Simulation summary

Task: estimate the r²SCAN result for MoRe2B (Cmcm).
Answer: total magnetic moment per atom 0.00 μB/atom

Q: What does r²SCAN give for LiZnSb (F-43m)?
A: The average volume per atom is 20.4 A^3/atom.